Computed values

rVV10 gives Ge2Sn3C3 (Pm) (uniaxial ε_[100] = +1.5%, ε_⊥ = 0) a DOS within ~0.2 eV of E_F of 0.070 states/eV per atom.
PBEsol gives Pb5Mg2Se2Te5 (R3m) a hole conductivity effective mass (directional harmonic mean) of 0.158 m0.
r2SCAN predicts that Cu3ZnAl2 (Imma) has an enthalpy of formation of -0.19 eV/atom.
LDA gives Sr2ScO3F (P4/nmm) (remark: doubtful: it includes the strain energy of another functional's geometry) an enthalpy of formation of -3.64 eV/atom.
SevenNet-l3i5 (machine-learned potential) predicts that Co2BC (P-6m2) has a single-crystal elastic constant C44 of 170.6 GPa, a VRH Poisson's ratio of 0.376, an isotropic aggregate V_P of 9.055 km s⁻¹, a transverse wave speed c_T in a polycrystalline solid of 4.035 km s⁻¹ and a Debye temperature from elastic constants of 676.3 K.
optB88-vdW gives LaAgIn5 (P4/mmm) an atomic volume of 27.0 Å³ per atom.
SevenNet-l3i5 (machine-learned potential) gives CuPtCo2O4 (P2/m) a bulk modulus of 94 GPa.
TM gives ScTiRu6B (P4/nmm) a DOS within ~0.4 eV of E_F of 1.172 states/eV per atom.